Simulation summary

## Cu3Au-type HfPt3, ε_biax = -1.5% in the (001) plane
SG4 results
density of states within about 0.2 eV of the Fermi level: 0.061 states/eV per atom
energy relative to the unstrained cell: 9.632 meV/atom
mean in-plane stress, positive in tension: -6.655 GPa

## W4Cr (space group I4/m, #87)
OFR2 results
density of states within about 0.2 eV of the Fermi level: 0.525 states/eV per atom